tetragonal TiGa₃(001)/tetragonal CdZnTe₂(100) [zincblende (110)] / r²SCAN+rVV10 / shortest nearest-neighbour distance across the interface 2.73 Å / interface dipole barrier 0.0377 eV
fcc Cu(100)/tetragonal Sr₄As₂O(001) / r²SCAN+rVV10 / shortest nearest-neighbour distance across the interface 2.50 Å / interface dipole barrier 2.20 eV
cubic NiAl(110)/fergusonite GdNbO₄(010) / r²SCAN+rVV10 / shortest nearest-neighbour distance across the interface 1.91 Å / interface dipole barrier 1.25 eV
AlB2-type YbSi₂(101̄1)/orthorhombic InS(100) / r²SCAN+rVV10 / shortest nearest-neighbour distance across the interface 2.17 Å / interface dipole barrier -1.09 eV